DFT results

1. amorphous Ga-Zn oxide (Ga:Zn = 2:1), Zn atom (bonded to 4 O; 3.89 Å from the defect) at an O vacancy holding one H (charge -1; as H on metal; the missing O was bonded to 3 Ga; nearest metals Ga at 1.9 Å, Ga at 1.9 Å, Ga at 2.3 Å, Zn at 3.2 Å and Ga at 3.3 Å): r²SCAN (remark: such values missed their lab check; a learned potential made the glass; metals trap two of the electrons, and in HSE06 such forms are almost never as stable as charge +1) nuclear quadrupole coupling constant C_Q of ⁶⁷Zn 33.3 MHz, asymmetry parameter η of the electric field gradient tensor 0.18
2. NTi (#225), silver diffusion by exchange with a vacancy, on Ti's site, paired with a vacancy of Ti: r²SCAN Bader charge on Ag at the saddle point 0.47 e, magnetic moment of Ag at the transition state 0.0 Bohr magnetons, V_rel (saddle point) 9.3 Å3, shortest Ag-N interatomic distance at the saddle point 2.10 Å, shortest Ag-Ti interatomic distance at the saddle point 2.47 Å
3. rhombohedral LiNbO3 (#161), H_O defect, with the pure elements as reservoirs: r²SCAN with HSE06 band edges (remark: not checked against measurements) formation energy (EF = Eg/2) 1.98 eV, q minimizing the formation energy E_f(q) at EF = Eg/2 above the VBM 3 e
4. H-covered GaN(000-1), reaction Ga(CH3)3(g) + H* → Ga(CH3)2* + CH4(g) (exchange with a surface group; the molecule's C atom bonds to the surface group's H atom, and the rest of the molecule stays on the surface) at a surface N atom, H on three top atoms in four, 1.05 nm² cell: RPBE//r²SCAN+rVV10 (remark: not checked against measurements) activation energy from the adsorbed state 1.35 eV, ETS relative to separated reactants 0.92 eV, reverse barrier from the adsorbed products 1.06 eV
5. non-crystalline Ga-Zn oxide of metal composition Ga:Zn = 1:5, Zn atom (neighbours O at 1.96 and 1.96 Å; H at 1.62 and 1.72 Å; nearest metal Zn at 2.75 Å; 1.62 Å from the defect) at an O vacancy holding two H (charge 0; as two H on metals; the missing O was bonded to 4 Zn; nearest metals Zn at 1.7 Å, Zn at 1.8 Å, Zn at 2.8 Å, Zn at 2.9 Å and Zn at 3.7 Å): LAK on r²SCAN geometries (remark: such values missed their lab check; a learned potential made the glass) nuclear quadrupole coupling constant C_Q of ⁶⁷Zn -16.4 MHz, asymmetry parameter η of the electric field gradient tensor 0.43
6. Br3Ir (#12): RPBE//rev-vdW-DF2 (remark: not checked against measurements; has imaginary modes) harmonic-phonon reaction free energy for formation from solid Ir and Br2 gas (200 °C, 1 bar) 0.076 eV/atom, harmonic-phonon reaction free energy for formation from solid Ir and Br2 gas (300 °C, 1 bar) 0.139 eV/atom, harmonic-phonon reaction free energy for formation from solid Ir and Br2 gas (400 °C, 1 bar) 0.201 eV/atom
7. the gas-phase dissociation GaBr2I → GaBr2 + I: CCSD(T)//ωB97X-D3(BJ) (remark: not checked against measurements) BDE at 0 K 2.84 eV
8. surface reaction SiH3OCH(CH2N(CH3)2)(CH3)(ads) → dmap(ads) + SiH3(ads) on NiSi2(111) (Si termination), dmap: 1-dimethylamino-2-propoxide: r²SCAN+rVV10//rev-vdW-DF2 (remark: not checked against measurements) reaction energy relative to isolated adsorbed species, without coadsorbate interactions -1.15 eV
9. InGaZnO4 (amorphous, low density, 5.53 g/cm³), In atom (bonded to 6 O at 2.11 to 2.32 Å), defect-free, quenched sample 1: HSE06 on r²SCAN geometries (remark: such values missed their lab check, which had only other elements; a learned potential made the glass) C_Q(¹¹⁵In) -167 MHz
10. HfSiO4 (I41/amd), vacancy of Si, charge +1, spin 3/2, about Cs symmetry, nucleus: O with 1 Si at 1.63 Å and 2 Hf at 2.15 to 2.31 Å, 2.19 Å from the atom with the most spin: HSE06 (remark: this charge is never the stable one; a lower, rearranged state exists; the state is in doubt; the ground state is unsure) ¹⁷O Fermi contact term -27.9 MHz, b(¹⁷O) in A∥ = a + 2b -5.55 MHz, local spin population from Voronoi analysis 0.099 electrons, PAW-sphere s spin population of the atom 0.010 electrons, l = 1 component of the spin population in the atom's PAW sphere 0.083 electrons
11. Sb⁺ + CF3 + 2e⁻ product channel in the electron ionization of gas-phase Sb(CF3): r²SCAN-D4//ωB97X-D3(BJ) (remark: not checked against measurements; an atom's spin-orbit lowering may be too small) thermodynamic threshold (T = 0 K) 10.83 eV
12. dissociation of adsorbed Ru(cyclo[C(CH2CH2)CHCHCHCHCH]) into Ru* and cyclo[C(CH2CH2)CHCHCHCHCH]* on Ru(10-15): harmonic transition-state theory on r²SCAN+rVV10//rev-vdW-DF2 (remark: the same calculation in rev-vdW-DF2 missed its lab check on barriers; the barrier may be too low, as DFT didn't follow the whole path) log10 of the rate constant of the forward reaction in s⁻¹ at 200 °C 2.0, log10 of the rate constant of the forward reaction in s⁻¹ at 300 °C 3.8, log10 of the rate constant of the forward reaction in s⁻¹ at 400 °C 5.1, log10 of the backward rate constant in site⁻¹ s⁻¹ at 300 °C and unit coverages 5.7
13. CH3C(CH)NC(CH3)N* → CH3C(CH)N* + CH3CN* on Al/Ni-terminated NiAl(110): rev-vdW-DF2 r(N···C) of the scissile bond in the transition structure 2.05 Å, abs(ν_imag) at the TS, rigid slab 371 cm-1, net QTAIM charge on the adsorbate in the transition state -2.49 e, ΔZPE‡ (forward) -0.11 eV
14. Mo3Si thermal ALD with alternating Mo(PF3)6 and Si2H6 pulses, Mo(PF3)6 first, on Si-terminated Mo3Si(110), doses: 10 Pa for 2 s then 100 Pa for 10 s, with 5 s purges: a mean-field microkinetic model on RPBE//rev-vdW-DF2 (worse than guessing on published processes) (remark: this model missed its lab check; no growth of Mo3Si; that may be false, as this functional puts deposition too far uphill) net areal density of Mo atoms added per cycle at 100 °C 0.00 atoms/nm², net areal density of Si atoms added per cycle at 100 °C 0.00 atoms/nm², net areal density of Mo atoms added per cycle at 200 °C 0.00 atoms/nm², net areal density of Si atoms added per cycle at 200 °C 0.00 atoms/nm², net areal density of Mo atoms added per cycle at 300 °C 0.00 atoms/nm², net areal density of Si atoms added per cycle at 300 °C 0.00 atoms/nm²
15. ordered Ge0.25Si0.75 (#115), Ni_Ge defect, an ordered alloy: DD-RSH-CAM (remark: less sure for a partly filled d or f shell; this method missed its lab check) trap level Et − Ev (-/0) 0.41 eV, trap depth Ec − Et (-/0) 0.49 eV
16. alpha-Al2O3, Rh_Al defect, net spin 0 μB at charge 0 and 1 μB at charge -1: HISS (remark: the carrier changes its orbital on the way; from an extrapolated curve; such barriers missed their lab check, and real ones can be far lower) classical activation energy for electron capture at charge 0, from the CC diagram 0.58 eV
17. monoclinic CuF2 (P21/c): r²SCAN+rVV10//rev-vdW-DF2 (remark: not checked against measurements; open d shells are described poorly without a U) E_f -1.87 eV/atom [experiment: formation enthalpy = -533 kJ/mol]
18. gaseous AuF, name: gold monofluoride: ωB97X-D3(BJ) vibrational zero-point energy 0.034 eV, ωe 541 cm-1
19. the product complex of the gas-phase silylation Ni(CH2CHCH2)2 + Si2H6 → Ni(CH2CHCH2)(SiH3) + SiH3CH2CHCH2, singlet: PW6B95-D3(BJ)//ωB97X-D3(BJ) (remark: not checked against measurements) H_rel (298 K, separated reactants as zero) -49.1 kJ mol⁻¹
20. W(110) (clean surface), N atom (bonded to 2 H and C, and to W of the surface) of intact adsorbed aniline, coverage 0.88 per nm²: PBEsol ΔSCF on r²SCAN+rVV10 geometries (remark: its lab check passed, but had no case like this) N 1s BE (vs. EF, one-point calibration to experiment) 400.55 eV
21. Mo(CO)6 adsorbed on hydroxylated bixbyite Y2O3(111), with 3.1 bridging OH per nm², coverage 0.52 per nm², intact: RPBE-D3//r²SCAN+rVV10 (remark: not checked against measurements; a bond of the surface opens) Ead (negative values indicate attraction to the surface) -0.99 eV
22. Re (#194), rhenium vacancy hopping, self-diffusion: r²SCAN defect-induced volume change upon relaxation, lowest-energy state -4.7 Å3, V_rel (saddle point) -2.9 Å3
23. silicon dangling bond with two N neighbors and one O neighbor, near the interface between Si(001) and Si2N2O, 3.4 Å into the amorphous Si2N2O from interface 2, total charge 0, reaction: Si-F + H2O → Si-OH + HF: r²SCAN + harmonic transition-state theory (remark: one path at one site in one model; only H's modes are counted, with one too many at the saddle; no tunnelling; not checked against measurements) H/D KIE for the forward step at 125 °C 2.4, H/D KIE for the forward step at 400 °C 1.6
24. gaseous TaOBr⁻, doublet, anion of: bromooxotantalum: PBE0-D3(BJ)//ωB97X-D3(BJ) Eel(quartet) − Eel(doublet) 0.13 eV
25. CTa (#225), aluminum diffusion by exchange with a vacancy, on C's site, paired with a vacancy of C: optB86b-vdW on r²SCAN geometries (remark: not checked against measurements; activation energies built on it missed their lab check) Em (3D) 2.34 eV, energy of the highest solute–vacancy exchange transition state above the lowest-energy solute–vacancy pair 2.24 eV
26. α-quartz SiO2(0001) with 9.7 geminal silanols per nm², etch step (*O)2SiF(OH) + HF(g) → (*O)2SiF2 + H2O(g) (HF replacing OH), 1.44 nm² cell: HSE06-D3(BJ)//r²SCAN+rVV10 calculated HOMO–LUMO gap of the thin slab before the step, including surface states 7.45 eV, slab HOMO energy vs. vacuum before the reaction step -9.12 eV, LUMO level of the slab before the etch step (E_vac = 0) -1.67 eV, calculated thin-slab bandgap (transition state, surface states included) 7.45 eV, calculated electronic gap of the thin product slab (surface states included, no gas-phase products present) 7.40 eV, vacuum-aligned highest occupied level of the product slab, free of gaseous products -9.10 eV
27. gas-phase dissociative ionization e⁻ + AsMe2(NHMe) → AsMe(NHMe)⁺ + CH3 + 2 e⁻: ωB97M-V//ωB97X-D3(BJ) (remark: not checked against measurements) thermodynamic threshold (T = 0 K) 9.14 eV
28. H_i in a-In2O3, charge -1, as a hydroxyl whose O is bonded to In at 2.13 Å, In at 2.29 Å, In at 2.36 Å, with the next O 1.66 Å from H: r²SCAN (remark: a learned potential made the glass; this method's wavenumbers just missed their lab check) O-H stretching vibration wavenumber without anharmonic correction 3082 cm-1, interatomic distance of the O–H bond 0.997 Å, QTAIM charge of H 0.62 e
29. RuAl(110) with 1.0 F per nm² on its terrace, etch step *AlF2 + *F → AlF3(g) (the Al is an adatom, and takes F from the terrace), 1.00 nm² cell: transition-state theory on RPBE//r²SCAN+rVV10 (remark: not checked against measurements; its electronic state is in doubt; r2SCAN+rVV10's magnetism here may be an artefact; the products lie above the transition state) lg(k/s⁻¹) for passage over the barrier at 25 °C 10.0, lg(k/s⁻¹) for passage over the barrier at 250 °C 11.2, lg(k/s⁻¹) for passage over the barrier at 600 °C 11.9
30. Hf0.5Zr0.5O2:La (Pca2₁, 6.25% cation-site substitution, 1.56% of O sites vacant for charge balance), (111) film at +1% biaxial strain, one quasi-random Hf15Zr15La2O63 cell, uniform polarization reversal with the polar and spacer layers swapping roles: HSE06 on r²SCAN+rVV10 geometries (remark: not checked against measurements) energy barrier for polarization reversal 40.5 meV per formula unit
31. Ce-doped polar orthorhombic ZrO2 (Pca2₁) with Ce on 6.25% of cation sites, stress-free, one quasi-random Zr30Ce2O64 cell: r²SCAN+rVV10 ⟨Z*⟩ of Ce 5.54 e, ⟨Z*⟩ of Zr 5.41 e, ⟨Z*⟩ of O -2.71 e
32. the gas-phase dissociation MgEtCl⁻ → MgEt + Cl⁻: ωB97M-V//ωB97X-D3(BJ) (remark: not checked against measurements) 0 K dissociation energy 1.78 eV